DFT results

Q: What does HSE (25% exact exchange in Si, 33% in Ge) defect energies with mass action give for Si, doped with 10^19.8 cm⁻³ Ga, grown at 1200 °C?
A: The log₁₀ of the free-hole density n<sub>h</sub> in cm⁻³ is 19.80 and the chemical potential excess over saturation is -0.148 eV.

Task: estimate the DFT code (r²SCAN) result for SnSe with 10% SnS, doped with 10^19.6 cm⁻³ Na, grown at 650 °C with anion share 1.
Answer: log₁₀ of the free-hole density n<sub>h</sub> in cm⁻³ 20.34, common logarithm of the compensating charge per cubic centimetre 15.4 and chemical potential excess over saturation -0.288 eV

Task: estimate the HSE (33% exchange) defect energies with mass action result for ZnTe, doped with 10^19.25 cm⁻³ As, grown at 1000 °C with anion share 0.5.
Answer: log₁₀ of the free-hole density n<sub>h</sub> in cm⁻³ 19.25, common logarithm of the compensating charge per cubic centimetre 15.88 and chemical potential excess over saturation -0.0815 eV

Task: estimate the VASP (PBEsol with hybrid band edges) result for SnSe grown at 700 °C (anion share 1) with Li at a doping level of 10^20.3 cm⁻³.
Answer: log₁₀ of the free-hole density n<sub>h</sub> in cm⁻³ 20.29, acceptor energy level 0.00087 eV and chemical potential excess over saturation 0.0276 eV

Q: What does VASP (PBEsol with hybrid band edges) give for ZnTe grown at 750 °C (anion share 0.55) with As at a doping level of 10^16.75 cm⁻³?
A: The log₁₀ of the free-hole density n<sub>h</sub> in cm⁻³ is 16.81, the acceptor energy level is 0.0495 eV, the common logarithm of the compensating charge per cubic centimetre is 12.21 and the chemical potential excess over saturation is -0.686 eV.

Q: What does VASP (PBEsol) give for GaAs co-doped with 10^20.3 cm⁻³ Be and 10^18.2 cm⁻³ Te and grown at 600 °C with an anion share of 0.55?
A: The log₁₀ of the free-hole density n<sub>h</sub> in cm⁻³ is 20.30, the log10 of the solubility limit in cm⁻³ is 20.54 and the chemical potential excess over saturation is -0.130 eV.

Task: estimate the HSE (33% exact exchange) defect energies in mass action result for ZnTe co-doped with 10^17.5 cm⁻³ P and 10^17.5 cm⁻³ S and grown at 500 °C with an anion share of 0.5.
Answer: log₁₀ of the free-hole density n<sub>h</sub> in cm⁻³ 17.42 and chemical potential excess over saturation -0.0601 eV

Q: What does VASP (PBEsol) give for CdTe with 8% MgTe, doped with 10^17 cm⁻³ Li, grown at 800 °C with anion share 0.65?
A: The log₁₀ of the free-hole density n<sub>h</sub> in cm⁻³ is 17.18, the acceptor energy level is 0.0624 eV, the log10 of the solubility limit in cm⁻³ is 21.10 and the chemical potential excess over saturation is -0.857 eV.

Task: estimate the DFT code (r²SCAN) result for a crystal of CuAlO<sub>2</sub> with magnesium doping of 10^20.1 per cm³, thermally annealed at 500 °C following 500 °C growth at anion share 1 and copper share 0.5 under hydrogen at 10^−2 bar (remark: hydrogen from H2 or its compound with the anion, whichever gives it the lower chemical potential).
Answer: log₁₀ of the free-hole density n<sub>h</sub> in cm⁻³ 17.74, log10 of the solubility limit in cm⁻³ 21.16 and chemical potential excess over saturation -0.349 eV

Q: What does our DFT code (r²SCAN) give for WSe<sub>2</sub> grown at 1100 °C (anion share 0.8) with Nb at a doping level of 10^20.7 cm⁻³?
A: The log₁₀ of the free-hole density n<sub>h</sub> in cm⁻³ is 20.70, the acceptor energy level is 0.0823 eV, the log10 of the solubility limit in cm⁻³ is 21.03 and the chemical potential excess over saturation is -0.224 eV.

Task: estimate the VASP (PBEsol with hybrid band edges) result for SnS doped to 10^19 cm⁻³ with sodium, grown at 500 °C in 10^−2.5 bar of hydrogen with the anion chemical potential a fraction 1 of the way from the anion-poor to the anion-rich limit, and subsequently annealed at 275 °C (remark: hydrogen from H2 or its compound with the anion, whichever gives it the lower chemical potential).
Answer: log₁₀ of the free-hole density n<sub>h</sub> in cm⁻³ 19.36, common logarithm of the compensating charge per cubic centimetre 12.64, log10 of the solubility limit in cm⁻³ 20.23 and chemical potential excess over saturation -0.368 eV

Q: What does our DFT code (r²SCAN) give for 4H-SiC, doped with 10^19.95 cm⁻³ Al, grown at 2100 °C with anion share 1?
A: The log₁₀ of the free-hole density n<sub>h</sub> in cm⁻³ is 19.32, the acceptor energy level is 0.160 eV, the log10 of the solubility limit in cm⁻³ is 20.57 and the chemical potential excess over saturation is -0.628 eV.

Q: What does our DFT code (r²SCAN) give for CuGaO<sub>2</sub>:Mg ([Mg] = 10^20.45 cm⁻³, growth temperature 950 °C, anion share 0.66, Cu share 1)?
A: The log₁₀ of the free-hole density n<sub>h</sub> in cm⁻³ is 19.91 and the chemical potential excess over saturation is -0.605 eV.

Q: What does VASP (PBEsol with hybrid band edges) give for BP incorporating 40% BAs and 10^18.92 beryllium atoms per cm³, grown at 900 °C with anion share 0 under a hydrogen pressure of 10^−3 bar and subsequently heat-treated at 575 °C?
A: The log₁₀ of the free-hole density n<sub>h</sub> in cm⁻³ is 18.77, the common logarithm of the compensating charge per cubic centimetre is 13.39 and the chemical potential excess over saturation is 0.0965 eV.

Task: estimate the HSE (33% exact exchange) defect energies in mass action result for SnS with 50% SnSe, doped with 10^17.5 cm⁻³ K, grown at 470 °C with anion share 0.9.
Answer: log₁₀ of the free-hole density n<sub>h</sub> in cm⁻³ 18.82, common logarithm of the compensating charge per cubic centimetre 13.59 and chemical potential excess over saturation -0.0565 eV

Q: What does VASP (PBEsol with hybrid band edges) give for SnO, doped with 10^19.56 cm⁻³ Na and 10^19.4 cm⁻³ Pb, grown at 300 °C with anion share 1?
A: The log₁₀ of the free-hole density n<sub>h</sub> in cm⁻³ is 19.42, the common logarithm of the compensating charge per cubic centimetre is 14.07, the log10 of the solubility limit in cm⁻³ is 17.50 and the chemical potential excess over saturation is 0.379 eV.